Calculated properties

Q: What does HSE give for ordered BaZr0.75Ti0.25O3 (P4/mmm)?
A: The calculated electronic band gap is 3.3 eV.

Q: What does HSE give for Hf24 O64 Pb1 Si7 (P-42m)?
A: The calculated electronic band gap is 3.6 eV.